DFT results

* Ta2GaB (R3m), on the lattice of Ta2GaC: DFT (PBEsol) (remark: without LO-TO splitting) highest-frequency Γ mode without LO–TO splitting 741 cm-1
* Cs6OSe2 (P-3m1): r2SCAN meta-GGA (remark: without LO-TO splitting) highest-frequency Γ mode without LO–TO splitting 233 cm-1
* Cs3 Rb1 Te2 (P-4m2, tetragonal), (001) biaxial strain, ε = -0.75%: DFT (PBEsol) (remark: without LO-TO splitting) highest-frequency Γ mode without LO–TO splitting 81 cm-1
* Be1 Bi4 Si2 Zn1 (I-4, tetragonal): N12 (remark: without LO-TO splitting) highest-frequency Γ mode without LO–TO splitting 408 cm-1